Calculated properties

ordered LiTa0.5Nb0.5O3 in R3, molybdenum at the tantalum position (Mo_Ta), 1 of 4 replaced
functional: AM05
remark: doubtful: it includes the strain energy of another functional's geometry
substitutional energy: 3.8 eV

Mg3SSeTe in Imm2, bromine at the sulfur position (Br_S), 1 of 5 replaced
functional: MACE-MPA-0 (machine-learned potential)
substitutional energy: 0.6 eV

B20 PtGa, mercury at the gallium position (Hg_Ga), 1 of 16 replaced
functional: r2SCAN
remark: doubtful: it includes the strain energy of another functional's geometry
substitutional energy: 1.9 eV

tetragonal perovskite SrHfO3, bismuth at the strontium position (Bi_Sr), 1 of 8 replaced
functional: PBEsol
remark: doubtful: it includes the strain energy of another functional's geometry
substitutional energy: 6.3 eV